- 4H-CSi, oxygen–gallium complex (O_i–Ga_Si), 4H polytype, charge 0, spin 1/2, on the quasi-cubic site of Si, about Cs symmetry, nucleus: Si with 4 C at 1.81 to 1.88 Å, 1.81 Å from the atom with the most spin, mean of 2 alike: PBEsol on HSE06 geometries net spin on the atom (in its Voronoi cell) 0.013 electrons